First-principles data

- α-quartz SiO2(10-10) with 7.6 vicinal silanols per nm², band of the O-H stretch of weakly hydrogen-bonded OH bonded to Si (3 modes per cell) at the reacting site before the step O-H* + HfCl4 → O-HfCl3* + HCl, 1.3 nm² cell: rev-vdW-DF2 average interatomic distance in the bonds that stretch 0.984 Å
- bare (0001)-oriented Ru, band of the antisymmetric C-H stretch of CH3 bonded to Al (2 modes per cell) at the reacting site before the step AlMe2* → AlMe* + Me* (earlier: AlMe3 monomer dissociates at its bond to Me), 1.0 nm² cell: r2SCAN+rVV10 (remark: one Me had left the Al atom beforehand, which the equation doesn't show; other bonds also changed, which the equation doesn't show) average interatomic distance in the bonds that stretch 1.095 Å, k<sub>∥</sub> (Cartesian, interatomic, along the bond) 30.0 eV/Å²
- AlN(10-10) with 1 ML NH<sub>2</sub> atop surface Al and 1 ML H atop surface N (one per site), band of the Al-N stretch of NH2 bonded to Al (mixed with the rock of NH2 bonded to Al; motion of the slab's own bonds; 5 modes per cell) at the reacting site after the step N-H* + MoO2Cl2 → N-MoO2Cl* + HCl, 0.9 nm² cell: DFT-PBEsol (remark: the product may have lower forms) average interatomic distance in the bonds that stretch 1.835 Å
- α-Al<sub>2</sub>O<sub>3</sub>(0001) (hydroxylated, bridging OH: 15.3 nm⁻²), band of the symmetric Si-C stretch of CH3 bonded to Si (one mode per cell) at the reacting site before the step O-SiMe3* + TiCl4 → O-TiCl3* + SiMe3Cl (earlier: SiMe3(NMe2) binds at O-H and loses NMe2 as HNMe2), 1.4 nm² cell: r2SCAN+rVV10 average interatomic distance in the bonds that stretch 1.882 Å, k<sub>∥</sub> (Cartesian, interatomic, along the bond) 13.7 eV/Å², fraction of the band's vibrational character from the assigned motion 61 %
- a-InGaZnO<sub>4</sub> with 6.9 surface OH sites per nm², band of the Ga-O stretch of OH bonded to Ga and W (mixed with the antisymmetric W-F stretch of F bonded to W; Ga-F stretch of F bonded to Ga and W; one mode per cell) at the reacting site before the step O-H* + O-WF5* → (O)2WF4* + HF (earlier: WF6 binds at O-H and loses F as HF), 1.2 nm² cell: rev-vdW-DF2 (remark: one small patch, and a learned potential made the glass) average interatomic distance in the bonds that stretch 1.981 Å
- H-saturated Si(100)-2×1 (two H per dimer, one on each Si), band of the O-C stretch of CH3 bonded to O (mixed with the symmetric Hf-O stretch of O bonded to C and Hf; the higher in wavenumber of 2 such; one mode per cell) at the reacting site after the step Si-H* + Hf(OMe)4 → Si-Hf(OMe)3* + MeOH, 1.2 nm² cell: r2SCAN+rVV10 (remark: the product may have lower forms) average interatomic distance in the bonds that stretch 1.399 Å, k<sub>∥</sub> (Cartesian, interatomic, along the bond) 22.7 eV/Å², fraction of the band's vibrational character from the assigned motion 77 %
- clean Si0.5Ge0.5(001)-2×1, band of the antisymmetric B-H stretch of BH2 bonded to Si (one mode per cell) at the reacting site after the step BH3(g) → BH2* + H* (at the two atoms of one dimer (bare Si and bare Si)), 2.5 nm² cell: r2SCAN+rVV10 (remark: the product may have lower forms) average interatomic distance in the bonds that stretch 1.194 Å, k<sub>∥</sub> (Cartesian, interatomic, along the bond) 22.1 eV/Å²
- hydroxylated monoclinic HfO<sub>2</sub>(-111) with terminal and bridging OH densities of 2.3 and 2.3 nm⁻² respectively, band of the Si-O stretch of O bonded to three Hf and Si (one mode per cell) at the reacting site after the step O-H* + SiCl4 → O-SiCl3* + HCl, 1.3 nm² cell: rev-vdW-DF2 (remark: the product may have lower forms) average interatomic distance in the bonds that stretch 1.839 Å
- H-terminated In<sub>0.5</sub>Ga<sub>0.5</sub>P(001)-(2×2), band of the P-Zn stretch of Zn bonded to C and P (mixed with the motion of the slab's own bonds; one mode per cell) at the reacting site after the step Zn(CH3)2(g) + H* → ZnCH3* + CH4(g) (at a surface P atom; with one H on each dimer), 1.3 nm² cell: r2SCAN+rVV10 (remark: the product may have lower forms) average interatomic distance in the bonds that stretch 2.251 Å, k<sub>∥</sub> (Cartesian, interatomic, along the bond) 9.3 eV/Å², fraction of the band's vibrational character from the assigned motion 63 %
- bare (111)-oriented Ir, band of the Ti-N stretch of N bonded to two C and Ti (one mode per cell) at the reacting site after the step Ti(NMe2)4 → Ti(NMe2)3* + NMe2*, 1.0 nm² cell: DFT-PBEsol (remark: the product may have lower forms) average interatomic distance in the bonds that stretch 1.923 Å
- β-Si3N4(0001) with 6.0 NH2 and 6.0 NH per nm², band of the antisymmetric N-H stretch of NH2 bonded to Si (one mode per cell) at the reacting site after the step N-HfCl(NH2)2* + NH3 → N-Hf(NH2)3* + HCl (earlier: HfCl4 binds at N-H and loses Cl as HCl, then NH3 replaces the grafted group's Cl with NH2, releasing HCl (twice)), 1.5 nm² cell: r2SCAN+rVV10 (remark: the product may have lower forms) average interatomic distance in the bonds that stretch 1.013 Å, k<sub>∥</sub> (Cartesian, interatomic, along the bond) 41.4 eV/Å²
- bare (110)-oriented W, band of the W-C stretch of CH bonded to two C and W (mixed with the skeletal bend at CH bonded to two C and W; skeletal bend at C bonded to two C, N and two W; the higher in wavenumber of 2 such; one mode per cell) at the reacting site after the step aniline → NHPh* + H* (aniline dissociates at a bond to H), 1.1 nm² cell: rev-vdW-DF2 (remark: the product may have lower forms) average interatomic distance in the bonds that stretch 2.198 Å
- bare (110)-oriented Mo, band of the symmetric Mo-N stretch of NH2 bonded to two Mo (one mode per cell) at the reacting site before the step NH2* → NH* + H* (earlier: NH2 is adsorbed alone), 1.1 nm² cell: r2SCAN+rVV10 average interatomic distance in the bonds that stretch 2.173 Å, k<sub>∥</sub> (Cartesian, interatomic, along the bond) 7.3 eV/Å²
- unpassivated Ge(100) reconstructed into asymmetric dimers with p(2×2) periodicity, band of the symmetric Si-C stretch of CH3 bonded to Si (one mode per cell) at the reacting site after the step SiMe3(NMe2) → SiMe3* + NMe2*, 1.3 nm² cell: r2SCAN+rVV10 (remark: the product may have lower forms) average interatomic distance in the bonds that stretch 1.872 Å, k<sub>∥</sub> (Cartesian, interatomic, along the bond) 14.2 eV/Å²
- clean bixbyite In<sub>2</sub>O<sub>3</sub>(111), band of the In-O stretch of O bonded to In and Mo (2 modes per cell) at the reacting site after the step MoO2Cl2 → MoO2Cl* + Cl*, 1.8 nm² cell: DFT-PBEsol (remark: other bonds also changed, which the equation doesn't show; the product may have lower forms) average interatomic distance in the bonds that stretch 2.284 Å
- bare Cu(111), band of the symmetric Mo-Cl stretch of Cl bonded to Cu and Mo (one mode per cell) at the reacting site after the step MoO2Cl2 → MoOCl2* + O*, 0.9 nm² cell: r2SCAN+rVV10 (remark: the product may have lower forms) average interatomic distance in the bonds that stretch 2.316 Å, k<sub>∥</sub> (Cartesian, interatomic, along the bond) 10.3 eV/Å²
- La<sub>2</sub>O<sub>3</sub>(0001) (hexagonal, hydroxylated, 10.0 OH/nm²), band of the Hf-O stretch of OH bonded to Hf and La (one mode per cell) at the reacting site after the step O-H* + O-HfCl3* → (O)2HfCl2* + HCl (earlier: HfCl4 binds at O-H and loses Cl as HCl), 1.2 nm² cell: r2SCAN+rVV10 (remark: one of several forms of this termination; the product may have lower forms) average interatomic distance in the bonds that stretch 2.079 Å, k<sub>∥</sub> (Cartesian, interatomic, along the bond) 9.2 eV/Å², fraction of the band's vibrational character from the assigned motion 42 %